First-principles data

thallium barium iodide (TlBaI$_3$) in P4/nmm was studied in r2SCAN+rVV10, where its total (electronic + ionic) dielectric constant equals 12.5.

BaSiH$_2$ in Pnma was studied in r²SCAN, where its volume per atom equals 18.6 Å³ per atom.

cadmium chloride (CdCl$_2$) in R$\bar{3}$m was studied in r2SCAN+rVV10, where its net spin moment equals 0.00 μ_B/atom.

Within r2SCAN+rVV10, CaLa2Te4 in I-42d is found to have a crystallographic density D$_x$ of 6.13 g/cm^3, an E$_{hull}$ (compound itself excluded from the hull) of 19 meV atom⁻¹ and an E$_{coh}$ per atom of 4.83 eV atom⁻¹.

the La-Ru compound La$_5$Ru$_2$ in C2/c was studied in r²SCAN, where its formation enthalpy equals -0.29 eV atom⁻¹.

InPS4 in I-4 was studied in HSE06+D3, where its formation enthalpy equals -0.47 eV atom⁻¹.

Within r²SCAN, GaZr2GeTe2 in P-4m2 is found to have a net spin moment of 0.00 μ_B/atom.

BaPt4Ge12 in Im-3 was studied in PBE, where its formation enthalpy equals -0.37 eV atom⁻¹.

Within HSE06, MoOF$_4$ in I4 is found to have a calculated VBM–CBM gap of 5.53 eV.

Na$_2$Sr(CO$_3$)$_2$ in P1 was studied in r²SCAN, where its total (electronic + ionic) dielectric constant equals 6.8.

rhodium silicide (Rh$_2$Si) in Fm$\bar{3}$m was studied in r²SCAN, where its net spin moment equals 0.00 μ_B/atom.

potassium indium bromide (K$_2$InBr$_3$) in I4/mmm was studied in HSE06, where its calculated VBM–CBM gap equals 2.57 eV.